Calculated properties

We ran r²SCAN and PBEsol+U on Cu2MnSiS4 in I-42m and found that its effective e$_{33}$ along the optimum direction is 0.19 C/m², its maximum longitudinal piezoelectric strain constant is 2.2 pC/N, its maximum shear piezoelectric charge constant is 5.1 pC/N, its magnitude of d$_h$ is 0.0 pC/N, its maximum longitudinal piezoelectric voltage coefficient is 25.6 mV m/N and its square of the maximum thickness-mode electromechanical coupling factor is 0.3 %.